Calculated properties

Formula, Symmetry, System, Functional, Remark, Result
45.0° [110] (-2 2 7)/(-5 5 3) asymmetric tilt grain boundary in CsCl-type RuAl, -, -, r²SCAN, a lower structure may exist, excess volume per area 0.34 Å; shortest Al-Al distance 2.41 Å; shortest Al-Ru distance 2.30 Å; shortest Ru-Ru distance 2.41 Å
adsorbate-free (111) surface of CoSi2 with Si/Co/Si as its top three atomic layers, -, "surface Si atom (bonded to 3 Co and 3 Si, and to Si of the adsorbate; level with the adsorbate-free surface's top heavy atom; one of 2 alike) beside reacted SiH2I2 (split into SiH2 (on Co and Si) and 2 × I (on Co and Si)), coverage = 0.91/nm2", r2SCAN on r2SCAN+rVV10 geometries, other products may be lower, "Bader charge of Si (ground state) 0.52 e; Bader charge of Si (with the core hole, counting its charge) -0.47 e"
β-Ga2O3 (C2/m) with Hf on 4.17% of the Ga sites (1.6×10²¹ cm⁻³), -, "periodic array of neutral dopants, site beside 6 O, at the undoped r2SCAN lattice, site symmetry m, no spin-orbit coupling", LAK on r2SCAN geometries, the same calculation in HSE06 missed its lab check, rise of the absorption edge (undoped host with as many electrons in rigid bands) 1.350 eV; optical effective mass (undoped host with as many electrons in rigid bands) 0.483 m_e; unscreened plasma energy (undoped host with as many electrons in rigid bands) 2.13 eV
addition of H2O to [MoO3(C2H3O2)]⁻ with loss of H⁺ to form [MoO3(C2H3O2)(OH)]²⁻ in aqueous media, -, "ligand, in any protonation state: acetate", ωB97M-V/SMD//B3LYP-D4 with no outer waters and a literature proton hydration energy, this method missed its lab check; the method's mean absolute error on like measurements is 4.1 log units, pKa at 25 °C 9.9; standard Gibbs energy of reaction at 25 °C 56.5 kJ/mol
gas-phase EI fragmentation pathway ZrCl4(C2H4) + e⁻ → [ZrCl4]⁺ + C2H4 + 2e⁻, -, -, r2SCAN-D4//ωB97X-D3(BJ), not checked against measurements, thermochemical threshold energy at 0 K 11.27 eV
low-density amorphous structure of InGaZnO4 at 5.24 grams per cubic centimetre, -, "Ga atom (bonded to 4 O at 1.82 to 1.90 Å), non-defective cell, melt-quench realization 8", LAK on r2SCAN geometries, such values missed their lab check; a learned potential made the glass, quadrupole coupling C_Q of ⁷¹Ga 14.5 MHz
amorphous SiO2 surface bearing 4.1 OH per square nanometer, -, "etch step (*O)Si(OH)3 + H2O(g) → *OH + Si(OH)4(g) (H2O breaking the last Si-O back bond, with a neighbouring group of the surface as the proton's relay; once the site has reacted with 2 H2O), Si site with initial Si-O bond lengths of 1.62, 1.63, 1.63 and 1.63 Å, cleavage of the 1.63 Å bond, 1.45 nm² surface cell", HSE06-D3(BJ)//r2SCAN+rVV10, "r2SCAN+rVV10 missed its lab check on barriers; one patch of a glass that a learned potential made; one site of one small amorphous model; the surface is metastable, as it has a lower form", activation barrier (from the adsorbed state) 1.76 eV; transition-state energy (relative to the separated reactants) 1.05 eV; reverse barrier (from the adsorbed products) 1.19 eV
(111)-cut slab of cubic HfO2 (P-43m) with 5 cationic layers and vacuum on both sides, -, "2 O removed per 44 Å² of each surface, with 2 F added in place of each", r2SCAN on r2SCAN+rVV10 geometries, "not checked against measurements; the film left that phase as it relaxed, and what it became depends on the search; the bare film was held to its symmetry", "energy change from the bare film (per O replaced by 2 F, taking up HF and giving off H2O, negative if favorable) -2.478 eV"
α-quartz GeO2, No. 152, "oxygen divacancy, charge -1, spin 1/2, about C2 symmetry, nucleus: O with 2 Ge at 1.73 to 1.75 Å, 3.57 Å from the atom with the most spin, mean of 2 alike", DD-PBE0 on HSE06 geometries, -, isotropic ¹⁷O hyperfine coupling a -5.73 MHz; axial ¹⁷O hyperfine coupling b (A∥ = a + 2b) -0.33 MHz; quadrupole coupling eQVzz/h of ¹⁷O -7.66 MHz; net spin on the atom (in its Voronoi cell) 0.005 electrons
reactant-side complex on the gas-phase pathway from HfI4 + Si(OH)(CH3)(OSiH3)2 to Hf(OSi(CH3)(OSiH3)2)I3 + HI, -, singlet; second reactant: a molecular model of a silanol beside a methyl; surface modeled: a low-k organosilicate, ωB97X-D3(BJ), -, entropy at 298 K and 1 bar relative to the separated reactants -186.3 J/(mol K); total Hirshfeld charge on the first reactant's atoms -0.10 e
O vacancy with 2 N in place of 2 O beside it near the interface of amorphous HfO2 on amorphous In3GaZn2O8, -, "z = 0.1 Å into amorphous HfO2, with z = 0 at interface 1", TASK, one site in one model; one charge is only metastable; the glass itself may hold the carrier; the defect moves or rebonds away from this site; a nearby site is lower; a lower state of another sort isn't counted; includes a wider rearrangement of the stack; the same calculation in HSE06 missed its lab check, transition level above valence band of amorphous In3GaZn2O8 (+3/+2) 2.20 eV
macedonite (PbTiO3), -, "substitutional tin on the titanium site, chemical potentials referenced to the elemental phases", HSE, a hybrid suits this metal reservoir poorly; not checked against measurements, formation energy with Fermi level in mid gap 5.24 eV; most stable charge with Fermi level in mid gap 0.00 e; formation energy with Fermi level at valence band top (charge 0) 5.24 eV
alpha-GaN, -, "complex formed by interstitial hydrogen and a native nitrogen interstitial, charge +1, C1 symmetry, local vibrational mode: the 3rd highest of 7, mainly a stretch of N-N", HSE06 at r2SCAN's lattice, -, harmonic wavenumber 1336 cm-1
acid hydrolysis of the Si–N bond in the silicon nitride cluster model Si(NH2)2F-NHSiH3 by H3O⁺ in aqueous solution, -, "2 additional explicit water molecules, 1 M etchant, associative mechanism", ωB97M-V/SMD//B3LYP-D4, this method missed its lab check, "Gibbs energy of the reactant complex relative to the separated reactants (25 °C) -15.4 kJ/mol; Gibbs energy of the first transition state relative to the separated reactants (Si-O forms, 25 °C) -6.8 kJ/mol; Gibbs energy of the first intermediate relative to the separated reactants (adduct, 25 °C) -22.4 kJ/mol; Gibbs energy of the second transition state relative to the separated reactants (3 H transfers, 25 °C) -11.4 kJ/mol; Gibbs energy of the second intermediate relative to the separated reactants (adduct, 25 °C) -81.3 kJ/mol; Gibbs energy of the third transition state relative to the separated reactants (Si-O forms, 25 °C) -58.9 kJ/mol"
SiClOC(CH3)(CHC(CH3)(O)) on the Si-terminated IrSi(011) surface (b < a < c), -, -, r2SCAN+rVV10//rev-vdW-DF2, the same calculation in rev-vdW-DF2 missed its lab check, "formation energy (against CH4(g), H2O(g), SiH4(g), HCl(g) and H2(g)) 0.99 eV"
isolated neutral N–O atom pair, -, lowest-energy spin-unrestricted solution found, scalar-relativistic CCSD(T), unlike r2SCAN's, net number of unpaired spins (0.15 Å apart) 1